Computed values

- CdMn2I6 (P-31m): r2SCAN+U+rVV10 total magnetic moment per atom 0.00 Bohr magnetons per atom
- Zn3Hf2 (Cmcm, no. 63): DFT (r2SCAN) total magnetic moment per atom 0.00 Bohr magnetons per atom
- Ge2SeS (Pmc21, no. 26): r2SCAN+rVV10 total magnetic moment per atom 0.00 Bohr magnetons per atom
- Y3C2 (P-3m1, no. 164): optB86b-vdW total magnetic moment per atom 0.00 Bohr magnetons per atom
- Ca7Ge3N2 (Cmmm): DFT (r2SCAN) total magnetic moment per atom 0.00 Bohr magnetons per atom
- Sn5Te6 (C2/m): r2SCAN+rVV10 total magnetic moment per atom 0.00 Bohr magnetons per atom
- Fe4Li5Si6O20 (P1, no. 1): r2SCAN+U (remark: the magnetic order is undecided) total magnetic moment per atom 0.26 Bohr magnetons per atom
- SrLiB3S6 (Cc, no. 9): r2SCAN+rVV10 total magnetic moment per atom 0.00 Bohr magnetons per atom
- TaCuO3 (C2/m, no. 12): r2SCAN+U total magnetic moment per atom 0.00 Bohr magnetons per atom
- Fe3B2 (P4/mbm, no. 127): DFT (r2SCAN) total magnetic moment per atom 1.44 Bohr magnetons per atom
- CASN (Cc, no. 9): DFT (r2SCAN) total magnetic moment per atom 0.00 Bohr magnetons per atom
- Ba5SiO4Cl6 (C2/c): DFT (r2SCAN) total magnetic moment per atom 0.00 Bohr magnetons per atom
- Co8Zn (I4/mmm): DFT (r2SCAN) total magnetic moment per atom 1.59 Bohr magnetons per atom
- Ca2FeIrO6 (P21/c): r2SCANh (remark: the magnetic order is undecided) total magnetic moment per atom 0.00 Bohr magnetons per atom
- barium zinc oxysulfide (Cmcm, no. 63): r2SCANh total magnetic moment per atom 0.00 Bohr magnetons per atom
- LaPdPtGa2 (P4/nmm): DFT (r2SCAN) total magnetic moment per atom 0.00 Bohr magnetons per atom
- δ-potassium hexafluoroaluminate: DFT (r2SCAN) total magnetic moment per atom 0.00 Bohr magnetons per atom
- Be2CaP2 (P-3m1, no. 164): LAK total magnetic moment per atom 0.00 Bohr magnetons per atom
- ScAuGe (P63mc): DFT (LDA) total magnetic moment per atom 0.00 Bohr magnetons per atom
- rock-salt CsH (Fm-3m): DFT (r2SCAN) total magnetic moment per atom 0.00 Bohr magnetons per atom
- SnCdSbP (I212121, no. 24): r2SCAN+rVV10 total magnetic moment per atom 0.00 Bohr magnetons per atom
- CsCl-type FeV: DFT (r2SCAN) total magnetic moment per atom 0.41 Bohr magnetons per atom [measured: saturation moment per atom 0.49 μB (CuZn type, 0 K, ordered state)]
- Fe4Ir (I4/m): DFT (r2SCAN) total magnetic moment per atom 2.40 Bohr magnetons per atom
- Ag2BaTe2 (Pnma, no. 62): r2SCAN+rVV10 total magnetic moment per atom 0.00 Bohr magnetons per atom